First-principles data

compound  case  theory  remark  mean reaction energy (from zero up to this coverage) [eV]  mean reaction energy (from 7.3 per nm² up to this coverage) [eV]
initially bare Al(111), after adsorbing 10.9 Br per nm²  reaction 1/2 Br2(g) → Br(surface), 0.83 nm² cell  r²SCAN+rVV10  this method missed its lab check; a rebuilt layer, which a real surface needn't reach  -1.91  -1.93